First-principles data

the GaN (0001) face bearing H2O on one in four first-layer Ga atoms and OH on all the others, once Br has displaced 8.6 OH/nm² (surface area of 1.05 nm² per cell) was studied in r²SCAN+rVV10 (remark: a rebuilt layer, which a real surface needn't reach; the polar slab has an unscreened field; the starting surface has a lower form), where its ⟨q_Bader⟩ before modification, lifted surface Ga bonded to 2 added Br equals 1.74 e and its mean Bader charge after the modification, lifted surface Ga bonded to 2 Br of the added atoms equals 1.70 e.